r²SCAN+rVV10 predicts that LaYIrO$_{5}$ (P2$_{1}$) (remark: the magnetic order is undecided) has a net magnetic moment μ of 0.12 Bohr magnetons per atom.

r²SCAN gives KCaFeRu$_{3}$P$_{4}$ (Pmm2) a net magnetic moment μ of 0.00 Bohr magnetons per atom.